First-principles data

| Formula | System | Method | Remark | Infrared intensity (per cell, field normal to the surface) [km/mol] |
|---|---|---|---|---|
| clean Mo(110) surface | band of the rock of CH2 bonded to two Mo and O (mixed with the twist of CH2 bonded to two Mo and O; one mode per cell) at the reacting site after the step OMe* → H2C=O* + H* (earlier: OMe is adsorbed alone), slab model with a cell area of 1.1 nm² | rev-vdW-DF2 | not checked against measurements; the product may have lower forms | 0.0 |
| amorphous SiO2 with 4.1 OH per nm² | band of the symmetric C-H stretch of CH3 bonded to O (the lower in wavenumber of 2 such; one mode per cell) at the reacting site after the step O-H* + O-Hf(OMe)3* → (O)2Hf(OMe)2* + MeOH (earlier: Hf(OMe)4 monomer binds at O-H and loses OMe as MeOH), 1.5 nm² cell | rev-vdW-DF2 | not checked against measurements; one small patch, and a learned potential made the glass; the product may have lower forms | 1.3 |
| hydroxylated (0001) surface of α-Al2O3 at a bridging OH coverage of 15.3 nm⁻² | band of the symmetric Mo-F stretch of F bonded to Mo (one mode per cell) at the reacting site after the step O-MoF5* + H2O → O-MoF4(OH)* + HF (earlier: MoF6 binds at O-H and loses F as HF), slab model with a cell area of 1.4 nm² | DFT (PBEsol) | not checked against measurements; the product may have lower forms; less sure, as it couples to atoms that were held | 52 |
| otherwise hydrogen-terminated Si(110) surface | band of the bend of SiH bonded to three Si (4 modes per cell) beside the reacting site before the step Si2H6(g) → SiH3* + SiH3* (at two bonded surface atoms (bare Ge and bare Ge)), slab model with a cell area of 1.3 nm² | DFT (PBEsol) | not checked against measurements | 1.6 |